We ran TM on Cu2 Lu1 Si1 (Cmcm) and found that its density of states within about 0.2 eV of the Fermi level is 0.410 states/eV per atom.